r²SCAN+rVV10 run on a parallel bilayer of BN in Ab Bc stacking, sites lettered from the bottom, anions in capitals, doped by two symmetric gates, carriers at 300 K, atoms held fixed, steps are vacuum above minus below, each extrapolated to the plane midway between the outermost atoms (remark: this method missed its lab check) finished: electrostatic potential step at p = 3×10¹³ cm⁻² = 20.0 mV, electrostatic potential step at p = 1×10¹³ cm⁻² = 55.1 mV, electrostatic potential step at p = 0.3×10¹³ cm⁻² = 91.4 mV, electrostatic potential step without doping = 115.1 mV
r²SCAN+rVV10 run on a 4-layer stack of MoS2 in AbA BcB CaC AbA stacking, sites lettered from the bottom, anions in capitals, doped by two symmetric gates, carriers at 300 K, atoms held fixed, steps are vacuum above minus below, each extrapolated to the plane midway between the outermost atoms (remark: this method missed its lab check) finished: electrostatic potential step at p = 3×10¹³ cm⁻² = -53.5 mV, electrostatic potential step at p = 1×10¹³ cm⁻² = -113.4 mV, electrostatic potential step at p = 0.3×10¹³ cm⁻² = -149.0 mV, electrostatic potential step without doping = -166.9 mV, ΔV at n_e = 0.3×10¹³ cm⁻² = -109.7 mV, ΔV at n_e = 1×10¹³ cm⁻² = -49.7 mV
rev-vdW-DF2 run on stack of two MoSSe monolayers with opposing dipoles (Se-Mo-S/S-Mo-Se) in the AbA BcB arrangement, sites lettered from the bottom, anions in capitals, doped by two symmetric gates, carriers at 300 K, atoms held fixed, steps are vacuum above minus below, each extrapolated to the plane midway between the outermost atoms (remark: the same calculation in r2SCAN+rVV10 missed its lab check) finished: electrostatic potential step at p = 3×10¹³ cm⁻² = -63.6 mV, electrostatic potential step at p = 1×10¹³ cm⁻² = -71.4 mV, electrostatic potential step at p = 0.3×10¹³ cm⁻² = -74.3 mV, electrostatic potential step without doping = -75.6 mV, ΔV at n_e = 0.3×10¹³ cm⁻² = -67.6 mV, ΔV at n_e = 1×10¹³ cm⁻² = -52.9 mV
rev-vdW-DF2 with spin-orbit coupling run on bilayer 3R-WSe2 with stacking sequence AbA-BcB from bottom to top, sites lettered from the bottom, anions in capitals, doped by two symmetric gates, carriers at 300 K, atoms held fixed, steps are vacuum above minus below, each extrapolated to the plane midway between the outermost atoms (remark: the same calculation in r2SCAN+rVV10 missed its lab check) finished: electrostatic potential step at p = 3×10¹³ cm⁻² = -15.1 mV, electrostatic potential step at p = 1×10¹³ cm⁻² = -24.4 mV, electrostatic potential step at p = 0.3×10¹³ cm⁻² = -38.4 mV, electrostatic potential step without doping = -53.0 mV, ΔV at n_e = 0.3×10¹³ cm⁻² = -48.2 mV, ΔV at n_e = 1×10¹³ cm⁻² = -38.6 mV
r²SCAN+rVV10 run on antiparallel WS2-on-MoS2 heterobilayer with AbA BaB stacking, sites lettered from the bottom, anions in capitals, strained to a common lattice, doped by two symmetric gates, carriers at 300 K, atoms held fixed, steps are vacuum above minus below, each extrapolated to the plane midway between the outermost atoms (remark: this method missed its lab check) finished: electrostatic potential step at p = 3×10¹³ cm⁻² = 88.8 mV, electrostatic potential step at p = 1×10¹³ cm⁻² = 53.8 mV, electrostatic potential step at p = 0.3×10¹³ cm⁻² = 38.2 mV, electrostatic potential step without doping = 30.9 mV, ΔV at n_e = 0.3×10¹³ cm⁻² = 61.6 mV, ΔV at n_e = 1×10¹³ cm⁻² = 132.6 mV
r²SCAN+rVV10 run on a bilayer of WSSe (Se-W-S from the bottom) on WSSe (S-W-Se from the bottom) in AbA BcB stacking, sites lettered from the bottom, anions in capitals, doped by two symmetric gates, carriers at 300 K, atoms held fixed, steps are vacuum above minus below, each extrapolated to the plane midway between the outermost atoms (remark: this method missed its lab check) finished: electrostatic potential step at p = 3×10¹³ cm⁻² = -15.6 mV, electrostatic potential step at p = 1×10¹³ cm⁻² = -26.1 mV, electrostatic potential step at p = 0.3×10¹³ cm⁻² = -32.2 mV, electrostatic potential step without doping = -35.5 mV, ΔV at n_e = 0.3×10¹³ cm⁻² = -31.3 mV, ΔV at n_e = 1×10¹³ cm⁻² = -23.4 mV
DFT-LDA run on few-layer WS2 (N = 3) with an AbA-BcB-CaC stacking pattern, sites lettered from the bottom, anions in capitals, doped by two symmetric gates, carriers at 300 K, atoms held fixed, steps are vacuum above minus below, each extrapolated to the plane midway between the outermost atoms (remark: the same calculation in r2SCAN+rVV10 missed its lab check) finished: electrostatic potential step at p = 3×10¹³ cm⁻² = -99.1 mV, electrostatic potential step at p = 1×10¹³ cm⁻² = -137.3 mV, electrostatic potential step at p = 0.3×10¹³ cm⁻² = -152.4 mV, electrostatic potential step without doping = -159.2 mV, ΔV at n_e = 0.3×10¹³ cm⁻² = -145.8 mV, ΔV at n_e = 1×10¹³ cm⁻² = -118.1 mV